bare β-Si3N4(0001), Cl atom (bonded to Si of the surface) of reacted SiHCl3 (split into Cl2HSi (on N and Si) and Cl (on Si)), coverage 0.67 per nm² | PBEsol ΔSCF on r2SCAN+rVV10 geometries (remark: not checked against measurements; the surface is metastable, as it has a lower form; other products may be lower) | Cl 2p3/2 XPS chemical shift referenced to the Cl atom bonded to Si in the free SiHCl3 molecule -1.52 eV